{"formula": "CsKPdTe2", "sg": "Imm2", "xc": "r²SCAN+rVV10", "mean atoms-in-molecules (AIM) charge on Cs [e]": 0.72, "mean atoms-in-molecules (AIM) charge on K [e]": 0.80, "mean atoms-in-molecules (AIM) charge on Pd [e]": -0.23, "mean atoms-in-molecules (AIM) charge on Te [e]": -0.65}
{"formula": "FePd6Zn5", "sg": "C2/m", "xc": "r2SCAN", "DOS(EF) [per eV per atom]": 0.27}